First-principles data

- In2PtSc3 (P4/mmm): BLYP formation energy per atom -0.71 eV atom⁻¹
- HfSe5Sn2Te (Cm): optB86b-vdW electronic DOS in a window of about ±0.2 eV centered on the Fermi energy 0.247 states/eV per atom